Computed values

Task: estimate the r²SCAN+rVV10 result for the etch step *ReO3 + *Cl → ReO3Cl(g) (the Re is an adatom, and takes Cl from the terrace) on Cl-covered Re(0001) (5.7 Cl atoms per nm² on the terrace) (simulation cell with a 1.05 nm² cross-section parallel to the surface).
Answer: transition-state Bader charge of the reacting Cl atom -0.55 e

Q: What does ωB97M-V//ωB97X-D3(BJ) give for the gas-phase dissociation BH(tBu)2 → B(tBu)2 + H (remark: not checked against measurements)?
A: The bond dissociation energy (BDE) at 0 K is 4.45 eV.

Task: estimate the DD-PBE0 on HSE06 geometries result for a sodium dopant on a magnesium site next to a vacancy on the oxygen sublattice in rock salt magnesium oxide (charge 0, spin 1/2, about C4v symmetry, nucleus: O with 6 Mg at 2.09 to 2.14 Å, 3.67 Å from the atom with the most spin, mean of 4 alike).
Answer: Fermi contact hyperfine coupling a_iso of ¹⁷O -16.1 MHz, ¹⁷O anisotropic hfi parameter (A∥ − a)/2 -2.99 MHz and N↑ − N↓ in the atom's Voronoi cell 0.020 electrons

Task: estimate the LDA result for a bilayer of boron phosphide on MoSSe (Se-Mo-S from the bottom) in AbA Bc stacking (sites labeled bottom to top, uppercase for anions and lowercase for cations, strained to the same lattice parameter) (remark: not checked against measurements).
Answer: valence band edge referenced to the upper vacuum level -5.347 eV and E_CBM − E_vac (top side) -4.654 eV